Formula, Symmetry, System, Functional, Calculated minimum direct band gap [eV], expt.
Na₃ClI₂, P3̄m1, "+3% biaxial strain in the (0001) plane, other dimensions held", HSE06@PBE, 4.165, -
BaSrHf₂O₆, Amm2, -, DFT-PBEsol, 3.791, -
Ga₂Al₂Sb₃As, Cm, -, HSE06@PBE, 0.788, -
LiCuCl2, R-3m, -, DFT-r2SCAN, 2.693, -
Cd2SeS, P-4m2, -, PBE0@PBE, 2.356, -
ScInAl2N4, Pm, +1.5% biaxial strain in the (100) plane, SCAN, 2.555, -
InGa2AlP4, Cm, "+2% biaxial strain in the (010) plane, other dimensions held", DFT-PBE, 1.072, -
Ga₃AsP₂O₁₂, C2, -1.6% biaxial strain in the (001) plane, HSE06@PBE, 5.955, -
In₂Al₂GaN₅, C2, -, DFT-PBEsol, 1.423, -
SiGe, Pmma, -, GW (G0W0@PBE), 1.043, -
InGa₂N₃, P3m1, -, mBJ, 1.517, -
4H-SiC, -, +1.2% shear strain between [11-20] and [1-100], GW (G0W0@PBE), 4.239, "unstrained SiC (cubic, F-43m): smallest direct gap = 6.0 eV (300 K)"
B₆N₅P, P6̄m2, -, DFT (LDA), 0.478, -
wurtzite AlN, P6₃mc, -, r2SCAN+D3(BJ), 4.768, "band gap = 6.2 eV (adamantine, 300 K)"
ZrPCl, P4̄m2, -, GW (G0W0@PBE), 1.372, -
Sb₂Te₃, -, 2D sheet, DFT-r2SCAN, 1.093, -